First-principles data

Compound; Symmetry; Functional; Result
BaPdBi; P63/mmc; r²SCAN+rVV10; compression modulus 51 GPa
KGe3As3; Pnma; r²SCAN+rVV10; "elastic constant C44 14.9 GPa; elastic constant C55 6.9 GPa; elastic constant C66 37.2 GPa"
C₈H₁₂O₄S; P2₁; r²SCAN+rVV10; "carbon 2p occupation number per atom 2.6; occupied C 2p band center relative to the valence band maximum -5.37 eV; hydrogen 1s occupation number per atom 0.7; occupied H 1s band center relative to the valence band maximum -5.10 eV; oxygen 2p occupation number per atom 4.5; occupied O 2p band center relative to the valence band maximum -4.14 eV"
TiZrB₄; Immm; r2SCAN meta-GGA; "interband contribution to ε_2 at 3 eV 13; interband contribution to ε_2 at 5 eV 10"
β-HfSrS₃; -; r2SCAN meta-GGA; "average Bader volume per Sr atom 18.5 Å3; average Bader volume per Hf atom 12.3 Å3; average Bader volume per S atom 27.8 Å3"
Ta₂LiNaS₄; P3̄m1; r2SCAN meta-GGA; electron effective mass 0.57 m_e
In₈Au₃Sr₃; Immm; r2SCAN meta-GGA; "L* (CIELAB colour) 83; CIELAB a* 0.00; CIE 1976 b* coordinate -3; C* (CIELAB color) 3"
VTa₂CeO₈; C2/m; r²SCAN+U; "formation energy relative to the convex hull 145 meV per atom; D_calc 7.37 g/cm³"
Na2CdSi2O6; Pmn21; r²SCAN shifted to the HSE06 gap; "absorption threshold for vertical transitions at α = 1 μm⁻¹ 5.46 eV; theoretical E_onset − E_g 0.66 eV; absorption threshold for vertical transitions at α = 10 μm⁻¹ 6.37 eV; 589 nm absorption coefficient due to k-conserving transitions 0.00 per μm; photovoltaic efficiency limit of a 0.5 μm film from direct optical transitions 0.0 %"
Y5AsSe5; C2/m; r²SCAN+rVV10; "V_zz at the As nucleus 1.87 ×10²¹ V/m²; η of the EFG at As 0.52; magnitude of C_Q(As) 14.0 MHz; position of the highest-frequency peak in the arsenic NQR spectrum 7.32 MHz"
Ag₂Pd₉Mn; P4/mmm; r2SCAN meta-GGA; volume 15.2 Å³ per atom
LaCo2Zn5; Immm; r2SCAN meta-GGA; average spin moment m_s per Co site including the moments it induces 1.22 μ_B